crystal & symmetry & system & functional & remark & result \\
\hline
bare a-InGaZnO4 surface & - & surface Ga atom (bonded to 4 O; 1.2 Å below the surface's top heavy atom; one of 4 alike) & r²SCAN on r²SCAN+rVV10 geometries & one small patch, and a learned potential made the glass & Bader charge of Ga (ground state) 1.84 e; Bader charge of Ga (with the core hole, counting its charge) 2.22 e; range of the initial-state Ga 2p3/2 shifts over the like atoms (highest less lowest) 0.24 eV \\
β-Ga2O3 & C2/m & N on O's site next to Si on Ga's site, charge 0, on the O site with 4 Ga at 1.87 to 2.07 Å and the Ga site with 4 O at 1.84 to 1.87 Å & r²SCAN & - & Bader charge of Ga (one atom 3.1 Å from the defect's centre) 1.92 e; Bader charge of O (mean over 2 atoms 3.4 Å from the defect's centre) -1.31 e; Bader charge of O (one atom 3.5 Å from the defect's centre) -1.30 e \\
wurtzite GaN & P63mc & interstitial N next to interstitial N, charge 0 & r²SCAN & - & Bader charge of Ga (one atom 2.5 Å from the defect's centre, the higher in value of 2 sorts there) 1.68 e; Bader charge of N (one atom 2.5 Å from the defect's centre) -1.59 e; Bader charge of N (mean over 2 atoms 2.6 Å from the defect's centre) -1.56 e; Bader charge of Ga (mean over 2 atoms 2.9 Å from the defect's centre) 1.64 e; Bader charge of N (mean over 2 atoms 3.1 Å from the defect's centre) -1.60 e; Bader charge of Ga (one atom 3.3 Å from the defect's centre) 1.62 e \\
zinc-blende GaAs & F-43m, cubic & Mg incorporated on the Ga sublattice, charge -1, atom: Ga with 4 As at 2.42 to 2.47 Å, 4.0 Å from the defect & r²SCAN & - & Bader charge of Ga (ground state) 0.67 e; change in the Bader charge of Ga (from the perfect crystal) 0.00 e \\